{"formula": "Hf₃Si₄AsTe", "sg": "Cmcm", "xc": "DFT-r2SCAN", "bulk modulus B0 [GPa]": 112}
{"formula": "LuYO₃", "sg": "R3̄", "xc": "DFT-HSE06", "minimum direct CB1–CB2 splitting near the CBM (HSE06, up to 5 eV) [eV]": 1.54}
{"formula": "NaZr₂Nb₂Ge₂O", "sg": "P4/nmm", "xc": "DFT-r2SCAN", "D_calc [g/cm^3]": 6.35, "ΔE vs. competing phases [meV per atom]": 120, "cohesive energy per atom [eV/atom]": 5.61, "DOS(EF) [per eV per atom]": 0.35}
{"formula": "CsLuY₂Zr₂N₆", "sg": "P3̄m1", "xc": "DFT-PBEsol", "modulus of elasticity in shear [GPa]": 87, "E [GPa]": 219}